Computed values

AlVO3 (aluminum vanadium oxide) (R3c) by DFT-PBE → magnetic moment 0.4 μB/atom
ThFe4Al8 intermetallic (I4/mmm) by DFT-PBEsol → magnetic moment 0.4 μB/atom
L21 SnCoCu2 by optB86b-vdW → magnetic moment 0.2 μB/atom
PtFe5 intermetallic (Cmmm) by LDA (VWN) → magnetic moment 2.3 μB/atom